{"compound": "boron nitride", "space_group": "F-43m, No. 216", "system": "Be–Mg defect pair (Be(B)–Mg(B)), charge -1, spin 1/2, about Cs symmetry, nucleus: N with 2 B at 1.49 Å, 1 Be at 1.64 Å and 1 Mg at 1.85 Å, with the most spin", "method": "DFT-HSE06", "principal ¹⁴N hyperfine value (smallest in size) [MHz]": -0.52, "principal ¹⁴N hyperfine value (middle in size) [MHz]": -0.69, "principal ¹⁴N hyperfine value (largest in size) [MHz]": 92.3, "core-polarization part of the isotropic ¹⁴N hyperfine coupling [MHz]": -30.6}
{"compound": "wurtzite GaN", "space_group": "P63mc", "system": "Ca on Ga's site next to P on N's site, charge 0, spin 1/2, about C3v symmetry, nucleus: N with 3 Ga at 1.88 to 1.91 Å and 1 Ca at 2.18 Å, 3.56 Å from the atom with the most spin, mean of 3 alike", "method": "DFT-HSE06", "principal ¹⁴N hyperfine value (smallest in size) [MHz]": 0.08, "principal ¹⁴N hyperfine value (middle in size) [MHz]": 0.10, "principal ¹⁴N hyperfine value (largest in size) [MHz]": 2.81, "core-polarization part of the isotropic ¹⁴N hyperfine coupling [MHz]": -0.79}
{"compound": "2H-aluminum nitride", "system": "Ca–Zr defect pair (Ca(Al)–Zr(Al)), charge -1, spin 1/2, about Cs symmetry, nucleus: N with 3 Al at 1.88 Å and 1 Zr at 2.15 Å, 2.15 Å from the atom with the most spin", "method": "DFT-HSE06", "principal ¹⁴N hyperfine value (smallest in size) [MHz]": 2.33, "principal ¹⁴N hyperfine value (middle in size) [MHz]": -3.20, "principal ¹⁴N hyperfine value (largest in size) [MHz]": -3.32, "core-polarization part of the isotropic ¹⁴N hyperfine coupling [MHz]": -1.03}